Simulation summary

spinel Cu2GeO4 by vdW-DF-cx → formation enthalpy -0.96 eV atom⁻¹
Rb2PtS2 [Immm] by HSE06@PBE → calculated maximum gap around the Fermi energy 2.314 eV, calculated energy gap between occupied and unoccupied states 2.314 eV
η-MgZn2, cadmium substitutional on magnesium (CdMg), sublattice concentration 1/12 by DFT (PBEsol) → unit-cell parameter a 5.139 Å, c 8.333 Å, mean distance between the dopant and its 16 nearest neighbours 3.048 Å, ΔV/V (per-atom volumes) 0.042 %
BaScGeSi, thin (010)-oriented layer, slab thickness of about 8 Å, indexed in the ordered cell, Ge atoms nearest the surface replaced with Pb by revPBE → calculated VBM–CBM gap 0.00 eV
Pd2Co3 [C2/m] by DFT (PBEsol) → electronic density of states near the Fermi level (within about 0.4 eV) 1.082 states/eV per atom, spin polarization near the Fermi level -65.88 %, highest spin magnetic moment among all atomic sites 1.874 Bohr magnetons
AgCuIn2S4 [I-4], (1 0 0) surface, 5.6 Å thick film by r2SCAN meta-GGA → VBM depth below vacuum 5.23 eV
NiAs-type NiBi [P6_3/mmc] by DFT (PBEsol) → electronic density of states near the Fermi level (within about 0.2 eV) 0.631 states/eV per atom
CoPdNi6Ge4Si4 [Cm] by PET-OMat-S (machine-learned potential) → polycrystalline shear wave velocity 2.852 km s⁻¹, ΘD (elastic) 402.6 K